[r2SCAN+rVV10] CaBi2Se4 (R-3m): average phonon frequency of the Ca atoms = 177 cm⁻¹, average phonon frequency of the Bi atoms = 76 cm⁻¹, average phonon frequency of the Se atoms = 123 cm⁻¹
[r2SCAN with spin–orbit coupling] Al4GeO8 (C2/m), holes (remark: The holes are so heavy that they may hop rather than move in bands, which the calculation assumes): thermopower at 300 K for a doping level of 1e+18 cm⁻³ = 714 μV K⁻¹, thermopower at 300 K for a doping level of 1e+19 cm⁻³ = 516 μV K⁻¹, thermopower at 300 K for a doping level of 1e+20 cm⁻³ = 317 μV K⁻¹, thermopower at 300 K for a doping level of 1e+21 cm⁻³ = 124 μV K⁻¹
[r2SCAN+rVV10 and r2SCAN] α-SnSe: position of the strongest infrared absorption band = 117 cm⁻¹, IR intensity of the most intense mode = 307 km/mol, total infrared intensity = 794 km/mol, highest polar LO phonon frequency = 190 cm⁻¹
[HSE06 with spin–orbit coupling] ordered Ba0.5Sr0.5ZrO3 (Cmmm), conduction electrons: thermopower at 900 K for a doping level of 1e+18 cm⁻³ = -650 μV K⁻¹, thermopower at 900 K for a doping level of 1e+19 cm⁻³ = -452 μV K⁻¹, thermopower at 900 K for a doping level of 1e+20 cm⁻³ = -263 μV K⁻¹, thermopower at 900 K for a doping level of 1e+21 cm⁻³ = -116 μV K⁻¹
[r2SCAN with spin–orbit coupling] NpNa5O6 (C2/m) (remark: The undoped crystal's own electrons and holes change the coefficient by 10 μV/K or more up to 10¹⁹ per cm³ at 900 K, and the second set's often at heavier doping and lower temperature too. Those values hang on the gap, and on giving electrons and holes the same relaxation time. r2SCAN usually makes a gap too narrow. HSE06 gives these bands a gap of 2.94 eV; The holes are so heavy that they may hop rather than move in bands, which the calculation assumes): S (undoped, highest-σ direction, 600 K) = 1063 μV K⁻¹, S (undoped, highest-σ direction, 900 K) = 729 μV K⁻¹, Seebeck coefficient α without doping (second most conductive axis, T = 600 K) = 1081 μV K⁻¹, Seebeck coefficient α without doping (second most conductive axis, T = 900 K) = 739 μV K⁻¹, Seebeck coeff. (intrinsic, 3rd most conductive direction, 600 K) = 1099 μV K⁻¹, Seebeck coeff. (intrinsic, 3rd most conductive direction, 900 K) = 782 μV K⁻¹
[r2SCAN+rVV10 and r2SCAN] BaZnCl4 (Pnna): position of the strongest infrared absorption band = 278 cm⁻¹, IR intensity of the most intense mode = 121 km/mol, total infrared intensity = 795 km/mol, highest polar LO phonon frequency = 317 cm⁻¹
[DFT (r2SCAN)] GaCrS3 (C2/c), at 300 K: phonon frequency at 50% of cumulative κ_lat (grain size 100 nm) = 62 cm⁻¹, phonon frequency at 90% of cumulative κ_lat (grain size 100 nm) = 170 cm⁻¹
[DFT (r2SCAN)] Tm2Ni2Al (Immm): percentage change in lattice constant a for a volume change of 1% = 0.25, Δb/b (%) per 1% ΔV/V = 0.34, percent change in lattice parameter c per 1% change in volume = 0.40
[DFT (r2SCAN)] Ga2InN3 (Cc): elastic tensor component C11 = 323 GPa, elastic tensor component C12 = 118 GPa, elastic tensor component C13 = 86.8 GPa, elastic tensor component C22 = 323 GPa, elastic tensor component C23 = 90.2 GPa, elastic tensor component C33 = 338 GPa
[r2SCAN+U] Ba2CoTeO6 (Fm-3m), at 600 K: phonon thermal conductivity = 2.9 W m-1 K-1, isotope-pure lattice thermal conductivity (LTC) = 2.9 W m-1 K-1, lattice thermal conductivity at a grain size of 100 nm = 2.5 W m-1 K-1, lattice thermal diffusivity (D_lat) = 1.0 mm²/s, heat capacity at constant volume (Cv) = 2.89 MJ/(m³ K), specific-heat-weighted anharmonic phonon linewidth in percent of frequency = 4.0
[r2SCAN+rVV10] KAs4O6I (P6/mmm), at 300 K: phononic part of the thermal conductivity for heat flow along the crystallographic a axis = 5.5 W m-1 K-1, b-direction phonon thermal conductivity kph = 5.5 W m-1 K-1, κph ∥ c = 0.65 W m-1 K-1
[DFT (r2SCAN)] CuU3O10 (P-1), at 300 K: third- to second-order force ratio F3/F2 in percent at classical thermal displacements = 16, four-phonon scattering as a percentage of all scattering of heat-carrying phonons = 11, coherence contribution to lattice thermal conductivity in percent = 8